First-principles data

Task: estimate the r²SCAN result for Nb$_2$Bi$_2$PbO$_9$ (space group Cmc2$_1$).
Answer: mean Bader basin volume (Pb) 18.6 Å³, mean Bader basin volume (Bi) 19.7 Å³, mean Bader basin volume (Nb) 9.2 Å³ and mean Bader basin volume (O) 13.4 Å³

Q: What does r²SCAN give for Ti4Sb2N (space group Pbam)?
A: The mean Bader basin volume (Ti) is 11.7 Å³, the mean Bader basin volume (Sb) is 29.3 Å³ and the mean Bader basin volume (N) is 12.9 Å³.

Q: What does r2SCAN+rVV10 give for YCs$_6$Te$_4$ (space group P6$_3$mc)?
A: The mean Bader basin volume (Cs) is 47.4 Å³, the mean Bader basin volume (Y) is 18.9 Å³ and the mean Bader basin volume (Te) is 64.1 Å³.

Task: estimate the r²SCAN result for CuCoBa$_2$N (space group P4/mmm).
Answer: mean Bader basin volume (Ba) 26.7 Å³, mean Bader basin volume (Co) 19.5 Å³, mean Bader basin volume (Cu) 29.3 Å³ and mean Bader basin volume (N) 14.3 Å³